DFT results

With transition-state theory on r²SCAN+rVV10 (no better than guessing on published processes), we obtain for the initial uptake of bis(ethylcyclopentadienyl)ruthenium after the inhibitor chlorotrimethylsilane (100 Pa; a full layer wherever it stays) on uncovered Ru(0001) vs. NH2/NH-terminated amorphous Si3N4 (4.3 and 4.3 per nm² respectively) (precursor pressure of 10 Pa) (remark: this method missed its lab check on sticking probabilities; first steps on ideal surfaces, not a film's selectivity; one patch of a glass that a learned potential made; the slab has a lower form; this approach missed its lab check on selectivity; uptake on Ru(0001) may be too high; uptake on Si3N4 is rough) a log10 of the ratio of the uptake rate on Ru(0001) to that on Si3N4 at 150 °C of 24.2, a log10 of the ratio of the uptake rate on Ru(0001) to that on Si3N4 at 250 °C of 20.6 and a log10 of the ratio of the uptake rate on Ru(0001) to that on Si3N4 at 350 °C of 18.1.